Computed values

formula & symmetry & theory & remark & total magnetic moment per atom [μB/atom] \\
\hline
intermetallic NbAu2 & P6/mmm, #191 & r2SCAN & - & 0.00 \\
yttrium nickel rhodium iodide Y2NiRhI & P-6m2, #187 & r2SCAN+rVV10 & - & 0.00 \\
HfOsSi & P-62m & r2SCAN & - & 0.00 \\
lithium dysprosium selenide LiDySe2 & R-3m, #166 & r2SCAN & 4f moments left out & 0.00 \\
lanthanum magnesium vanadium oxide LaMgVO5 & P2_1/c, #14 & r2SCAN & - & 0.00 \\
sodium zirconium bromide Na2ZrBr6 & R-3, #148 & rev-vdW-DF2 & - & 0.00 \\
thallium niobium selenide Tl3NbSe4 & I-43m, #217 & r2SCAN+rVV10 & - & 0.00 \\
Ba3AlGeF5 & R-3m, #166 & r2SCAN & - & 0.00 \\
intermetallic Hf2Pt5Au & P-62m, #189 & r2SCAN & - & 0.00 \\
indium germanate (In2Ge2O7) & Fd-3m, #227 & r2SCAN & - & 0.00 \\
intermetallic Y2Os2Al & C2/c, #15 & r2SCAN & the magnetic order is undecided & 0.12 \\
Ba(BrO3)Br & Pnma, #62 & r2SCAN & - & 0.00 \\
chromium zirconium iodide CrZr6I12 & R-3, #148 & r2SCAN+rVV10 & - & 0.00 \\
Y2B2Cl & P-6m2, #187 & PBE & - & 0.00 \\
titanium niobium carbide TiNbC2 & P4/mmm, #123 & r2SCAN & - & 0.00 \\
yttrium palladium silicide YPdSi3 & I4mm, #107 & r2SCAN & - & 0.00 \\
NbSeS & P-3m1, #164 & PBE & - & 0.04 \\
potassium silver yttrium bromide K2AgYBr6 & P2_1/c, #14 & r2SCAN+rVV10 & - & 0.00 \\
Ba2(PO4)I & Pbcm & r2SCAN & - & 0.00 \\
platinum rhodium fluoride PtRhF5 & Imma, #74 & r2SCAN & - & 0.00 \\
Ba2PCl & Fd-3m, #227 & r2SCAN+rVV10 & - & 0.00 \\
lanthanum platinum boride LaPt2B & P6_222, #180 & r2SCAN & - & 0.00 \\
rubidium yttrium sulfide RbYS2 & P-3m1, #164 & r2SCAN+rVV10 & - & 0.00 \\
sodium orthovanadate (Na3VO4) & Pmn2_1, #31 & r2SCAN & - & 0.00 \\